Q: What does PET-OMAD-S (machine-learned potential) give for MgCN₂ (R3̄m)?
A: The enthalpy of formation is -0.7 eV atom⁻¹.
As measured, it has a formation enthalpy of -60.3 kcal/mol (298 K).

Task: estimate the MS-PBEl result for Co₆AlGa (P4/nmm) (superlattice period 2 + 2) (remark: doubtful: the run may have ended in a false, metastable or unconverged electronic or spin state).
Answer: net spin moment 1.1 μB per atom

Task: estimate the r²SCAN result for Mn2N (Pnnm).
Answer: net spin moment 1.6 μB per atom

Q: What does HSE06 give for Zr3Ti3Sn2 (P-6m2) (1 + 1 superlattice)?
A: The N(E) within ~0.4 eV of EF is 0.717 states/eV per atom.

Q: What does OFR2 give for PtTeS (P3m1)?
A: The computed band gap Eg is 0.0 eV.

Q: What does SevenNet-0 (machine-learned potential) give for Ti₄Zn₂ON (C2/m) (superlattice period 2 + 2)?
A: The cell volume per atom is 13 A^3/atom.

Q: What does LDA give for NiPdSi (P4/nmm)?
A: The reflectivity R(λ = 589 nm) is 56.25 %, the refractive index n (λ = 589 nm) is 2.693, the k (589 nm) is 3.314, the refractive index n (λ = 193 nm) is 1.668 and the k (193 nm) is 1.992.

Task: estimate the PBEsol result for LaBrClI (P-1) (2 + 2 superlattice).
Answer: bulk modulus 30 GPa

Q: What does PBEsol give for Ti₂Ru₃Bi₂ (R3m) (remark: doubtful: the gap is so narrow that the bands may be inverted)?
A: The conduction-band effective mass is 0.73 m₀.

Task: estimate the optB86b-vdW result for Ba₂Mg₄CoPt (Amm2) (superlattice period 1 + 1) (remark: doubtful: it includes the strain energy of another functional's geometry).
Answer: enthalpy of formation -0.2 eV atom⁻¹

Task: estimate the r²SCAN+rVV10 result for Ti₂SeS (P6̄m2) (superlattice period 1 + 1).
Answer: cell volume per atom 16 A^3/atom

Task: estimate the r²SCAN+D3(BJ) result for a 2D slab of Mg₂Ga₂S₅ (bilayer, 0° twist, S atop S).
Answer: ionization potential (IP) 5.7 eV

Task: estimate the r²SCAN+rVV10 result for Pd₄TeS (P6̄m2) (superlattice period 1 + 1).
Answer: cell volume per atom 18 A^3/atom

Task: estimate the SG4 result for MgAsP (C222) (superlattice period 2 + 2).
Answer: conduction-band effective mass 0.15 m₀

Q: What does PBEsol+DMFT give for HfFeAg₄ (F4̄3m)?
A: The maximum long-time d-shell magnetic moment in the paramagnetic phase is 2.823 μ_B and the largest unscreened (instantaneous) d-shell local moment is 2.898 μ_B.

Task: estimate the HISS result for MnCu4ZnGa2 (P4/mmm).
Answer: computed band gap Eg 0.0 eV

Task: estimate the PBEsol result for Fe₃AlSiGe (P4/mmm) (superlattice period 1 + 1).
Answer: cell volume per atom 11 A^3/atom

Q: What does MS-PBEl give for AlGaSnBi₂ (P4/nmm) (superlattice period 1 + 1)?
A: The N(E) within ~0.4 eV of EF is 0.507 states/eV per atom.

Q: What does HSE06 give for PbSn₂S₂Te (Cmc2₁)?
A: The computed band gap Eg is 1.7 eV.

Task: estimate the HSE06 result for Mo2CoNi (Pmm2).
Answer: N(E) within ~0.4 eV of EF 0.583 states/eV per atom

Q: What does r²SCAN give for MoCr5AlGa (Pmm2) (1 + 1 superlattice)?
A: The N(E) within ~0.4 eV of EF is 0.637 states/eV per atom.

Q: What does PBEsol give for CoPdB₂ (Pmc2₁) (superlattice period 1 + 1)?
A: The calculated density is 8.688 g/cm³, the nearest-neighbor distance averaged over all atoms is 1.951 Å, the a-axis lattice constant is 3.019 Å, the cell length b is 4.199 Å, the lattice parameter c is 5.638 Å and the average nearest-neighbor distance around Co (CN = 7) is 2.195 Å.

Q: What does PBEsol give for Ca6SnGeO2 (P4/mmm) (1 + 1 superlattice)?
A: The cell volume per atom is 21 A^3/atom.

Task: estimate the MS0 result for Ga₂Bi₂SeS (Cm) (superlattice period 1 + 1) (remark: doubtful: it includes the strain energy of another functional's geometry).
Answer: enthalpy of formation -0.3 eV atom⁻¹

Q: What does r²SCAN give for Y₄AgAuMg₂ (P4/nmm) (superlattice period 2 + 2)?
A: The N(E) within ~0.4 eV of EF is 0.819 states/eV per atom.

Task: estimate the WC result for TiCo (Pm3̄m).
Answer: N(E) within ~0.4 eV of EF 1.102 states/eV per atom, near-EF spin polarization 14.19 % and largest single-site spin moment (m_max) 0.780 μ_B

Q: What does BEEF-vdW give for Hf₂Zr₂C (P4mm) (superlattice period 2 + 2)?
A: The cell volume per atom is 19 A^3/atom.

Q: What does HSEsol+SOC give for CrB-type YGe?
A: The cell volume per atom is 22 A^3/atom.

Q: What does LDA give for PdAu₄ (Immm)?
A: The computed band gap Eg is 0.0 eV.

Q: What does HSE06 give for Ru₃Co₂Ni (P3m1)?
A: The computed band gap Eg is 0.0 eV.

Task: estimate the SCAN+rVV10 result for RbKCdO₂ (I4mm) (remark: doubtful: it includes the strain energy of another functional's geometry).
Answer: enthalpy of formation -1.3 eV atom⁻¹

Task: estimate the PBEsol result for SrAg₂Pd (Cmcm).
Answer: enthalpy of formation -0.3 eV atom⁻¹